DFT results

According to PET-OMAD-S+D3(BJ) (machine-learned potential), trigonal Zn2NCl (P3m1) has a lowest zone-center optical phonon frequency (negative if imaginary) of 56.44 cm⁻¹.

At the PBE+D3(BJ) level, vanadium incorporated on the Ti sublattice in trigonal titanium tin sulfide TiSn2S6 (P-3m1) (substitution level 1/4) shows an energy of substitution of 1.83 eV.

According to DFT-r2SCAN, a (0001) slab of ilmenite TiMgO3 (film 4.6 angstroms in thickness) has an ionization potential of 5.20 eV.

According to DFT-PBEsol, a (101) slab of tetragonal titanium nickel silicide TiNiSi4 (P4/mmm) (film 12.6 angstroms in thickness) has a theoretical E_g of 0.00 eV.

According to DFT-PBEsol, a (001) slab of cubic Na3SbSe4 (I-43m) (film 14.8 angstroms in thickness) has an electron affinity (EA) of 4.54 eV.

According to DFT-PBEsol, monoclinic Nb4CN (P21/m) has a theoretical E_g of 0.00 eV.

According to DFT-PBE, a (001) film of NiSi (about 8 Å thick, with Ti for the outermost Ni) has a density of states N(E) averaged over approximately E_F ± 0.2 eV of 0.774 states/eV per atom.

At the vdW-DF-cx level, W incorporated on the Zr sublattice (W_Zr) in orthorhombic zirconium telluride ZrTe5 (Cmcm) (substitution level 1/6) (remark: doubtful: the moment doesn't fit the electron count, so bands are partly filled on this k-mesh) shows a total spin moment m_s of the cell of 0.829 Bohr magnetons and a largest atomic spin magnetic moment of 0.652 Bohr magnetons.

According to PBEsol+D3(BJ), the (101) surface of Bi2O2Te (I4/mmm) (11.4 Å film) has an ionization potential of 3.87 eV.

At the DFT-PBE level, rhombohedral bismuth antimonide Bi3Sb5 (R3m) (remark: doubtful: the k-points may have missed a band edge, or a crossing of bands) shows a theoretical occupied-unoccupied gap of 0.062 eV.

At the DFT (LDA) level, rhombohedral molybdenum tin sulfide MoSn2S6 (R-3) shows an atomic volume of 20.1 Å^3/atom.

According to DFT-r2SCAN, the (001) surface of Li (Fm-3m) (4.3 Å film) has a density of states N(E) averaged over approximately E_F ± 0.2 eV of 0.561 states/eV per atom.

According to DFT-PBE, a (11-20) slab of rhombohedral TiTaCAl (R3m) (film 4.6 angstroms in thickness) has a mean NN distance of 2.243 Å, a separation of the film's two opposite outermost atomic planes of 3.067 Å and a min. internuclear distance of 2.012 Å.

At the DFT-PBEsol level, Al incorporated on the Si sublattice (Al_Si) in trigonal Ge2SiC (P3m1) (substitution level 1/9) shows an energy of substitution of 0.20 eV.

According to DFT (LDA), a (110) slab of cubic intermetallic TiTaRe2 (Fm-3m) (film 8.9 angstroms in thickness) has a work function of 4.97 eV.

According to PET-OMat-S (machine-learned potential), a neutral missing Br atom (v_Br) in rock salt LiBr (Fm-3m) (supercell size: 54 atoms, chemical potential limit: Br-rich) has a formation energy of 3.10 eV.